crystal & case & theory & remark & result \\
\hline
Si2N• dangling-bond center near the nitrided SiO$_{2}$/Si(110) interface & 0.2 Å into the Si from interface 2, E$_{F}$ at the Si VBM (p-type limit), against H$_{2}$ molecules & HSE & one site in one model; the defect moves or rebonds away from this site; not checked against measurements & E$_{f}$ from the H-passivated site, q = +1 0.56 eV; E$_{f}$ from the H-passivated site, q = 0 1.15 eV \\
undercoordinated C atom substituting for Si in the topmost layer and bonded only to three C near the boundary between SiO$_{2}$ and the polar faces of 4H-SiC (model 4) & 1.1 Å into the 4H-SiC from interface 1, the Si face, (0001), of 4H-SiC against SiO2, Fermi level at the VBM of 4H-SiC, against H2 molecules & HSE & one site in one model; not checked against measurements & E$_{f}$ from the H-passivated site, q = +1 0.34 eV; E$_{f}$ from the H-passivated site, q = 0 1.81 eV; E$_{f}$ from the H-passivated site, q = -1 5.17 eV \\